* rhombohedral ordered ZnTe0.2Se0.8 (R3m): r²SCAN shifted to the HSE06 gap refractive index for 589 nm light polarised normal to the c axis 2.71, n (E ∥ c, λ = 589 nm) 2.79
* triclinic C22H28N2O6 (P-1): r²SCAN+rVV10 shifted to the HSE06 gap refractive index at 589 nm for light polarized at 47° to a 1.71, n (λ = 589 nm, E at 37° to b) 1.74, index of refraction at 589 nm for light polarized 15° from the c-axis 1.95